Crystal; Symmetry; Case; Method; Minimum optical phonon frequency ω_min at the Γ point (imaginary modes negative) [cm-1]
tetragonal PtS; P42/m; -0.75% equibiaxial strain in (001); PBEsol; 70.55
monoclinic ordered Sn0.25Si0.75; Cm; +1.5% equibiaxial strain in (001); SevenNet-0 (machine-learned potential); 71.89